DFT results

crystal	case	functional	remark	EB(Co 2p3/2) − EB(substrate Co 2p3/2) [eV]	initial-state component of the Co 2p3/2 binding energy shift with respect to the substrate line [eV]	core-hole screening contribution to the Co 2p3/2 BE shift relative to the substrate signal [eV]
bare Co(0001)	surface Co atom (bonded to 9 Co, and to 2 C of the adsorbate; 0.2 Å above the adsorbate-free surface's top heavy atom; one of 2 alike) beside intact adsorbed benzotriazole, coverage 1.19 per nm²	r2SCAN ΔSCF on r2SCAN+rVV10 geometries	its lab check passed, but had no case like this; about the mean of a spin-split line	-0.12	-0.22	0.10